Computed values

Within HSE06 hybrid DFT, Ag$_4$Au$_2$TaNbS$_8$ (space group No. 115) (-1% isotropic strain within the (001) plane) is found to have a theoretical E$_g$ (direct) of 2.443 eV, an elastic strain energy of 0.972 meV atom⁻¹ and a ⟨σ$_∥$⟩ (tension positive) of -0.554 GPa.